First-principles data

We ran r²SCAN+rVV10 on K5AuSb2 (R-3m) and found that its effective mass of electrons is 0.80 m_0.
When monoclinic Hf6As2S (C2/m) is calculated with r²SCAN, the Drude plasma energy ħΩ_p is 2.96 eV, the RMS Fermi velocity is 3.11 ×10⁵ m/s, the bulk resistivity × electron mean free path is 19.4 ×10⁻¹⁶ Ω m², the min. plasma freq. is 2.77 eV, the max. plasma freq. is 3.27 eV and the resistivity scaling figure of merit ρλ for the best axis is 16.9 ×10⁻¹⁶ Ω m².
When hexagonal GaFe2 (P6_3/mmc) is calculated with r²SCAN, the Re(ε) at 633 nm is -1.3 and the ε2 at 633 nm is 16.
We ran r²SCAN+rVV10 shifted to the HSE06 gap on tetragonal Pa6CCl15 (I4mm) and found that its static refractive index n(0) is 2.68, its high-frequency dielectric constant is 7.18, its 589 nm refractive index is 1.94, its long-wavelength birefringence is 0.064, its refractive-index anisotropy at 589 nm is 0.217 and its threshold energy for direct absorption of 1 per micrometer is 1.15 eV.
When trigonal In3La2Ca (P-3m1) is calculated with r²SCAN, the n(In 5p) per atom summed over filled states is 2.2 and the occupied In 5p band centre relative to EF is -1.55 eV.
We ran r²SCAN on orthorhombic Zn2Ca2Ba (Cmmm) and found that its n(Ba 5p) per atom summed over filled states is 6.0, its occupied Ba 5p band centre relative to EF is -14.45 eV, its n(Zn 3d) per atom summed over filled states is 10 and its occupied Zn 3d band centre relative to EF is -7.34 eV.
When rhombohedral ZnRu2La4 (R-3m) is calculated with r²SCAN, the bare intraband plasma frequency ħω_p is 2.68 eV, the minimum Drude plasma frequency over polarization directions is 2.52 eV, the position of the lowest plasmon resonance is 10.25 eV, the total solar absorptance of an opaque surface is 44 %, the daylight transmittance of a 10 nm film is 24 % and the spectral extent of optical hyperbolicity is 0.00 eV.
We ran r²SCAN on Sr2AgIn6 (P-3m1) and found that its lightness in the CIE L*a*b* color space is 84, its color coordinate a* is 0.00, its b* value is 3 and its C* (CIELAB color) is 3.
When tetragonal TiErSi (P4/nmm) is calculated with r²SCAN, the lightness in the CIE L*a*b* color space is 75, the color coordinate a* is 2, the b* value is -4 and the C* (CIELAB color) is 4.
When 6H-perovskite MgBa3Sb2O9 is calculated with r²SCAN, the Bader volume averaged over Ba sites is 22.6 Å3, the Bader volume averaged over Mg sites is 4.7 Å3, the Bader volume averaged over Sb sites is 8.8 Å3 and the Bader volume averaged over O sites is 13.9 Å3.
We ran r²SCAN+rVV10 on monoclinic CeSbOS2 (P2_1/m) and found that its calculated band gap is 0.00 eV.
We ran r²SCAN on LiLaNpO5 (C2/c) and found that its dNN(Li–O) is 1.96 Å, its dNN(Np–O) is 1.98 Å and its dNN(La–O) is 2.36 Å.
When Ag3PdF6 (P21/c) is calculated with r²SCAN, the atomic volume is 14.4 Å³/atom.
We ran r²SCAN+rVV10 on monoclinic GaCsBr3 (P2_1/c) and found that its electron effective mass for density of states calculations is 3.7 m_0, its effective density of states at the conduction band edge at 300 K is 1.8e+20 cm^-3, its energy distance from the lowest conduction band to the next is 0.00 eV, its valence-band hole effective mass is 4.4 m_0, its m*_DOS,h is 9.7 m_0 and its effective valence band density of states (300 K) is 7.5e+20 cm^-3.
When orthorhombic RaSi2O2N2 (Pbcn) is calculated with r²SCAN, the electric field gradient (EFG) Vzz at radium nuclei is 25.9 ×10²¹ V/m², the (Vxx − Vyy)/Vzz at the Ra site is 0.49, the electric field gradient (EFG) Vzz at silicon nuclei is -1.95 ×10²¹ V/m², the (Vxx − Vyy)/Vzz at the Si site is 0.50, the electric field gradient (EFG) Vzz at oxygen nuclei is 3.33 ×10²¹ V/m² and the (Vxx − Vyy)/Vzz at the O site is 0.36.
When orthorhombic CuBa2AsP (Cmc2_1) is calculated with r²SCAN+rVV10, the electric field gradient (EFG) Vzz at copper nuclei is 6.29 ×10²¹ V/m², the (Vxx − Vyy)/Vzz at the Cu site is 0.31, the abs(CQ) for Cu is 33.5 MHz, the highest zero-field quadrupole resonance frequency of the Cu nuclei is 17.0 MHz, the electric field gradient (EFG) Vzz at arsenic nuclei is 12.4 ×10²¹ V/m² and the (Vxx − Vyy)/Vzz at the As site is 0.62.
When orthorhombic Hf2CdTeO8 (Cmmm) is calculated with r²SCAN + spin-orbit coupling, the valence-band spin-splitting energy is 0.00 meV, the linear-in-k valence-band spin-splitting parameter is 0.00 eV Å, the spin splitting of the conduction band is 0.00 meV and the conduction-band spin-splitting constant α is 0.00 eV Å.
We ran r²SCAN+U on Ac5Mo2O12 (C2/m) and found that its N(EF) is 0.063 per eV per atom.
We ran r²SCAN on monoclinic lithium cuprate (C2/m) and found that its electron effective mass for density of states calculations is 7.4 m_0, its effective density of states at the conduction band edge at 300 K is 5.1e+20 cm^-3, its energy separation to the next conduction band of the same spin is 0.08 eV, its valence-band hole effective mass is 5.4 m_0, its m*_DOS,h is 7.5 m_0 and its effective valence band density of states (300 K) is 5.2e+20 cm^-3.
When LaPtAu4 (R3m) is calculated with r²SCAN, the lightness in the CIE L*a*b* color space is 77, the color coordinate a* is 3, the b* value is -1 and the C* (CIELAB color) is 4.
We ran r²SCAN on monoclinic ThGeN (P2_1/m) and found that its electronic density of states N(EF) with SO coupling is 0.35 per eV per atom.
When YRuF6 (R-3) is calculated with r²SCAN, the average Bader charge of Y is 2.43 e, the average Bader charge of Ru is 1.87 e and the average Bader charge of F is -0.72 e.
When Lu2Zn17 (R-3m) is calculated with r²SCAN, the Re(ε) at 633 nm is -2.0 and the ε2 at 633 nm is 29.
When hexagonal ErHSe (P-6m2) is calculated with r²SCAN (remark: 4f levels left out), the calculated band gap is 2.02 eV.
We ran r²SCAN on monoclinic Nb2TiBaO8 (C2/m) and found that its n(Ba 5p) per atom summed over filled states is 6.0, its VBM-referenced center of mass of the occupied Ba 5p partial DOS is -10.12 eV, its n(Ti 3d) per atom summed over filled states is 1.9, its VBM-referenced center of mass of the occupied Ti 3d partial DOS is -3.07 eV, its n(Nb 4d) per atom summed over filled states is 2.7 and its VBM-referenced center of mass of the occupied Nb 4d partial DOS is -2.84 eV.
When monoclinic Mo4Bi2BaO16 (C2/c) is calculated with r²SCAN shifted to the HSE06 gap + spin-orbit coupling, the static refractive index n(0) is 2.23, the high-frequency dielectric constant is 4.99, the 589 nm refractive index is 2.32, the long-wavelength birefringence is 0.039, the refractive-index anisotropy at 589 nm is 0.053 and the Abbe's number is 18.
When rhombohedral Zn16AgSc2 (R3m) is calculated with r²SCAN, the Drude plasma energy ħΩ_p is 3.74 eV, the RMS Fermi velocity is 5.18 ×10⁵ m/s, the bulk resistivity × electron mean free path is 20.0 ×10⁻¹⁶ Ω m², the min. plasma freq. is 3.71 eV, the max. plasma freq. is 3.75 eV and the resistivity scaling figure of merit ρλ for the best axis is 19.3 ×10⁻¹⁶ Ω m².
We ran r²SCAN+rVV10 on monoclinic PaCe2Cs2S6 (C2/m) and found that its ΔEf is -2.07 eV per atom.
When CoGaSn (C2/m) is calculated with r²SCAN, the bulk modulus B0 is 101 GPa.
When GeSiSe3 (P-31m) is calculated with r²SCAN+rVV10, the electric field gradient (EFG) Vzz at selenium nuclei is 17.2 ×10²¹ V/m² and the (Vxx − Vyy)/Vzz at the Se site is 0.45.
We ran r²SCAN on orthorhombic PtNi2Ta (Cmcm) and found that its calculated band gap with SOC is 0.00 eV.
When orthorhombic Mn2CsF6 (Imma) is calculated with r²SCAN+U shifted to the HSE06 gap, the static refractive index n(0) is 1.98, the high-frequency dielectric constant is 3.93, the 589 nm refractive index is 1.55, the long-wavelength birefringence is 0.282, the refractive-index anisotropy at 589 nm is 0.460 and the threshold energy for direct absorption of 1 per micrometer is 1.15 eV.